Calculated properties

GGA-PBEsol run on ordered Bi2S0.5Se2.5, 2D sheet (remark: doubtful) finished: electron affinity = 5.07 eV
GGA-PBE run on CsInTe3 (P21/c), (010) surface, 6.6 Å film finished: electron affinity = 2.84 eV
GGA-PBEsol run on ordered In0.25Al0.75N (11-20) (No. 156), slab thickness = 8.0 Å finished: electron affinity = 3.98 eV
GGA-PBEsol run on Cr2ZnO2Se2 (No. 8), neutral selenium monovacancy (site 1 of 3), supercell size: 28 atoms finished: average outward breathing displacement of the defect's nearest neighbours = 0.199 angstrom, largest displacement of a host atom = 0.767 angstrom
r²SCAN+rVV10 run on lithium thiophosphate (100) (No. 121), slab thickness = 8.3 Å finished: electron affinity = 3.56 eV
MACE-MPA-0 (machine-learned potential) run on Ti2GeO6 (C2) finished: G_VRH = 17.06 GPa, E_Hill = 39.61 GPa, largest normal-mode wavenumber at the simulation cell's Brillouin-zone center = 881.8 1/cm, νH = 0.161, vL (polycrystal) = 3.967 km/s, transverse sound velocity vt of the polycrystalline aggregate = 2.522 km/s
GGA-PBE run on CuH2AsO4 (Pna21), neutral O vacancy (site 1 of 4), 32-atom cell finished: largest displacement of a host atom = 1.023 angstrom
rev-vdW-DF2 run on yttrium vanadium sulfide YVS6 (No. 6), 2D sheet, 1 monolayer finished: electronic DOS in a window of about ±0.2 eV centered on the Fermi energy = 0.295 states/eV per atom